First-principles data

We ran PET-OMAD, quasi-harmonic to first order (on a structure that the potential relaxed and DFT didn't) on β-boron trioxide in Cmc21, no. 36 and found that its linear thermal expansion coefficient along the a axis at room temperature from a machine-learning potential is 6.9 10⁻⁶/K, its α_b (300 K, MLIP) is 31.1 10⁻⁶/K and its linear thermal expansion coefficient α_c at room temperature calculated with a machine learning interatomic potential is 3.5 10⁻⁶/K. Experimentally, B2O3 (amorphous) has a linear thermal expansion coefficient of 14.93 10⁻⁶/K (293 to 323 K, glass with 0.01 mol% Na2O). Experimentally, B2O3 (amorphous, boron oxide glass) has a linear thermal expansion coefficient of 15 10⁻⁶/K (273 to 373 K).